DFT results

At the r²SCAN level, Pb2Hg4Se3S3 in No. 1 (remark: without LO-TO splitting) shows a top zone-centre optical mode of 266 1/cm.
According to PET-MAD-S 1.6 (machine-learned potential), KGaSe2 in No. 140 (remark: without LO-TO splitting) has a top zone-centre optical mode of 275 1/cm.
According to MACE-MPA-0 (machine-learned potential), IrWO5 in No. 38 has a lowest optical phonon frequency at Γ (imaginary shown as negative) of 68.23 1/cm.
At the MS1 level, CsClF2 in No. 166 shows a computed VBM–CBM gap of 4.31 eV.
According to PBEsol, chalcopyrite ZnSnN2 in No. 122 has an average volume per atom of 13.4 Å^3/atom.
At the r2SCAN+D3(BJ) level, LiBiOSe in No. 129 ((001)-plane biaxial strain: -2.25%) shows an average volume per atom of 17.0 Å^3/atom.
At the WC level, La4SnGe3 in No. 8 shows a DOS within ~0.2 eV of EF of 0.839 states/eV per atom.
At the HSE06 level, LiAg3I4 in No. 121 ((001)-plane biaxial strain: +1%) shows a computed Eg^dir of 3.058 eV.
At the PBEsol level, CsAgS in No. 129 shows a lowest optical phonon frequency at Γ (imaginary shown as negative) of 47.89 1/cm.
According to HSE06, CsRbK2Au2Sb2 in No. 6 (biaxially strained by -1.5% in the (001) plane, cell otherwise fixed) has a computed VBM–CBM gap of 1.59 eV.
In the lab, unstrained Cu2HgGeS4 (high-temperature orthorhombic, Pmn21) shows a band gap of 1.6 eV. At the PBE0 level, stannite Cu2HgGeS4 ((110)-plane biaxial strain: -0.5%) shows a computed VBM–CBM gap of 1.77 eV.
According to r²SCAN, CaIn3 in No. 225 has a formation energy from the elements of -0.28 eV atom⁻¹.
At the SevenNet-0 (machine-learned potential) level, CuTeF6 in Fm-3m shows a VRH shear modulus G of 20.76 GPa, a VRH-averaged elastic modulus E of 56.83 GPa, a C11 of 135.9 GPa, a C12 of 40.39 GPa, a C44 of 10.95 GPa and a polycrystalline Poisson's ratio ν (Hill average) of 0.369.
At the MACE-MPA-0 (machine-learned potential) level, BeHg3TeS3 in No. 160 (uniaxial strain ∥ [1-100]: -2.4%, transverse dimensions constant) (remark: without LO-TO splitting) shows a top zone-centre optical mode of 458 1/cm.
According to r²SCAN, La4Ga2Al in No. 166 has an average volume per atom of 29.6 Å^3/atom.
At the PBEsol level, VCo3Te4 in No. 215 shows a K0 of 56 GPa.